formula; symmetry; system; method; result
Ni₄Pt; I4/m; -1.5% uniaxial strain along [110]; r²SCAN; cell volume per atom 11.6 Å³ per atom
Al₂BiLaO₆; R3; -; MACE-MPA-0 (machine-learned potential); cell volume per atom 11.4 Å³ per atom
ordered ZnS₀.₄Se₀.₆; R3̄m; -; r²SCAN; D(E) averaged from about 0.2 eV below to about 0.2 eV above E_F 0.160 states/eV per atom
ZnAu; P6̄m2; on the lattice of AuAl; WC; D(E) averaged from about 0.2 eV below to about 0.2 eV above E_F 0.394 states/eV per atom
Si₄C₃Ge; Pmm2; +2% biaxial strain in the (001) plane, other dimensions held; PET-MAD-S 1.6 (machine-learned potential); lowest optical phonon frequency at Γ (imaginary shown as negative) 164.1 cm⁻¹
Zr₂Y₄C₅N; Cm; -; PET-OMat-S (machine-learned potential); bulk modulus 153 GPa
MgNa₂SiS₄; I4̄2m; -; r2SCAN+D3(BJ)-ATM; "mean high-frequency relative permittivity 4.271; mean long-wavelength refractive index 2.067; double refraction (n_e − n_o) 0.096"
HfSeH2; R-3m; -; DD-r2SCANH; calculated E_g (direct) 1.725 eV